We ran DFT-r2SCAN on zinc oxide (treated as non-magnetic) and found that its density is 5.72 g/cm³ and its cohesive energy is 3.79 eV/atom. Experimentally, ZnO (P63mc) has a cohesive energy of 174 kcal/mol. Experimentally, ZnO (zincite, P63mc) has a density of 5.6 g/cm³ (synthetic). When Ti2TcO6 (space group Pbcn) is calculated with DFT-r2SCAN, the density is 5.10 g/cm³ and the cohesive energy is 6.37 eV/atom. We ran r2SCAN+rVV10 on PdZrF8 (space group Pca21) and found that its density is 4.50 g/cm³, its energy above competing phases is 39 meV/atom and its cohesive energy is 4.45 eV/atom. We ran DFT-r2SCAN on Ni2MoSi2 (space group Ibam) and found that its density is 7.32 g/cm³, its energy above competing phases is 130 meV/atom, its cohesive energy is 5.24 eV/atom and its states at Fermi level is 0.38 per eV per atom. When MgTa2Mn (space group C2/m) is calculated with DFT-r2SCAN, the density is 10.67 g/cm³, the energy above competing phases is 385 meV/atom, the cohesive energy is 4.90 eV/atom and the states at Fermi level is 0.56 per eV per atom. We ran DFT-r2SCAN on BeNi2Si (space group P2_1) and found that its density is 6.42 g/cm³, its energy above competing phases is -22 meV/atom, its cohesive energy is 4.96 eV/atom and its states at Fermi level is 0.25 per eV per atom. When PtSi2As4 (space group R-3) is calculated with r2SCAN+rVV10, the density is 6.27 g/cm³, the energy above competing phases is 26 meV/atom and the cohesive energy is 4.29 eV/atom. When NiCa4O5 (space group C2/m) is calculated with r2SCAN+U, the density is 3.89 g/cm³ and the energy above competing phases is 58 meV/atom.